DFT results

hybrid DFT (HSE06) gives InAl3As4 in Pmm2 a computed band-gap energy of 1.99 eV.